Calculations on the Sc-Rh-Sn compound ScRh2Sn (I4/mmm) with DFT-r2SCAN yield a real part ε_1 of the complex permittivity for 633 nm light of 6.8 and an imaginary part of the dielectric constant at a wavelength of 633 nm of 17.
With DFT-r2SCAN, we obtain for the Sc-Ni-Ga compound Sc3Ni2Ga7 (Cmmm) a real part ε_1 of the complex permittivity for 633 nm light of -2.1 and an imaginary part of the dielectric constant at a wavelength of 633 nm of 16.
With DFT-r2SCAN, we obtain for the Mg-Hf compound Mg15Hf (P-6m2) a real part ε_1 of the complex permittivity for 633 nm light of -25 and an imaginary part of the dielectric constant at a wavelength of 633 nm of 17.
Calculations on lithium zirconium phosphide (Li2ZrP2) (P-3m1) with DFT-r2SCAN yield a real part ε_1 of the complex permittivity for 633 nm light of 5.8 and an imaginary part of the dielectric constant at a wavelength of 633 nm of 18.
With r2SCAN+rVV10, we obtain for BiSbTe2 (P3m1) a real part ε_1 of the complex permittivity for 633 nm light of 23 and an imaginary part of the dielectric constant at a wavelength of 633 nm of 47.
Calculations on VFe2Ru (F-43m) with DFT-r2SCAN yield a real part ε_1 of the complex permittivity for 633 nm light of 6.5 and an imaginary part of the dielectric constant at a wavelength of 633 nm of 27.
With DFT-r2SCAN, we obtain for Y2CoCu (Amm2) a real part ε_1 of the complex permittivity for 633 nm light of -2.4 and an imaginary part of the dielectric constant at a wavelength of 633 nm of 19.
Calculations on Pt2CuGa3 (R-3c) with DFT-r2SCAN yield a real part ε_1 of the complex permittivity for 633 nm light of -12 and an imaginary part of the dielectric constant at a wavelength of 633 nm of 14.
With DFT-r2SCAN, we obtain for Be (P63/mmc) a real part ε_1 of the complex permittivity for 633 nm light of 4.3 and an imaginary part of the dielectric constant at a wavelength of 633 nm of 18.
Calculations on the La-Pd-Ga compound La3Pd7Ga2 (I4/mmm) with DFT-r2SCAN yield a real part ε_1 of the complex permittivity for 633 nm light of 4.1 and an imaginary part of the dielectric constant at a wavelength of 633 nm of 17.
With DFT-r2SCAN, we obtain for Ca2Pt4Ge3Sb (P-4m2) a real part ε_1 of the complex permittivity for 633 nm light of -9.0 and an imaginary part of the dielectric constant at a wavelength of 633 nm of 13.
With DFT-r2SCAN, we obtain for the Mg-Cu-Al compound MgCu6Al6 (Immm) a real part ε_1 of the complex permittivity for 633 nm light of -6.5 and an imaginary part of the dielectric constant at a wavelength of 633 nm of 26.
With DFT-r2SCAN, we obtain for Y2Sc2Ge2O (I4/mmm) a real part ε_1 of the complex permittivity for 633 nm light of 8.2 and an imaginary part of the dielectric constant at a wavelength of 633 nm of 14.
Calculations on lithium nitride (LiN) (Immm) with DFT-r2SCAN yield a real part ε_1 of the complex permittivity for 633 nm light of -5.6 and an imaginary part of the dielectric constant at a wavelength of 633 nm of 9.6.
With DFT-r2SCAN, we obtain for CaLa3Mg2 (P4/mmm) a real part ε_1 of the complex permittivity for 633 nm light of -10 and an imaginary part of the dielectric constant at a wavelength of 633 nm of 15.
With DFT-r2SCAN, we obtain for Ni3RhSi4 (Pm) a real part ε_1 of the complex permittivity for 633 nm light of 8.5 and an imaginary part of the dielectric constant at a wavelength of 633 nm of 18.